Simulation summary

TiV2O4 (space group Fd-3m) by Boltzmann equation in r2SCAN+U → mean relative phonon linewidth at 300 K (r2SCAN+U) 0.7 %